Simulation summary

Ca3Mg21Mn4O32 (#65)
functional: HSE06 hybrid DFT
mean atomic volume: 10.3 Å^3/atom

Gd6Y6Al16Si3O48 (#146)
functional: r2SCAN meta-GGA
modulus of elasticity in shear: 101 GPa
E: 254 GPa

Cu2CdSiTe4 (#7)
functional: r2SCAN meta-GGA
crystallographic density Dx: 5.76 g/cm^3
cohesive energy Ec: 3.04 eV per atom
measured: Cu2CdSiTe4 (stannite, I-42m): density = 5.86 g/cm³ (300 K, X-ray)

(100)-oriented Mn5O8 surface (#12)
functional: r2SCAN meta-GGA
surface energy per unit area: 0.84 J m-2

Cs5Ge3 (P-4b2), (001) surface
functional: r2SCAN meta-GGA
surface energy per unit area: 0.05 J m-2

Ni9Cu3Ge4P2 (P-62m), interstitial H
functional: r2SCAN meta-GGA
E_bind (single H interstitial): -1.02 eV
lattice volume expansion due to a single hydrogen interstitial: 4.1 Å³
total magnetic moment of the cell with one extra H atom relative to the pristine cell: 0.00 μB

(010)-oriented Ta5GaSi3 surface (#62)
functional: r2SCAN meta-GGA
surface energy per unit area: 1.99 J m-2

PuCl5 (#15)
functional: r2SCAN+rVV10
mean atomic volume: 28.4 Å^3/atom

Mg4As2Te (#194), H_i
functional: r2SCAN, against HSE06's band edges
depth of the donor charge transition level from the CBM: 0.79 eV
ionization energy of the deepest defect level, measured from the nearer band edge: 0.72 eV
acceptor transition level relative to the valence band maximum: 0.72 eV
defect formation energy of interstitial hydrogen in the +1 charge state for EF at the top of the valence band: 1.16 eV

CsCo20As6 (Cmmm)
functional: r2SCAN meta-GGA
remark: the magnetic order is undecided
net spin moment: 0.98 μB per atom

BSe (#160)
functional: HSE06 hybrid DFT
calculated band-gap energy: 2.63 eV

Mn3B (#63)
functional: r2SCAN meta-GGA
crystallographic density Dx: 6.77 g/cm^3
energy above the lowest-energy combination of other phases: 18 meV atom⁻¹
cohesive energy Ec: 4.19 eV per atom
electronic density of states at the Fermi level N(EF): 0.23 per eV per atom

(100)-oriented AcOsGe3 surface (#223)
functional: r2SCAN meta-GGA
surface energy per unit area: 0.94 J m-2

La5NSe4 (#2), no spin
functional: r2SCAN meta-GGA
calculated band-gap energy: 0.00 eV

SrBiZnVO6 (#62)
functional: r2SCAN meta-GGA
net spin moment: 0.00 μB per atom

ZnWN2 (#160)
functional: r2SCAN meta-GGA
net spin moment: 0.00 μB per atom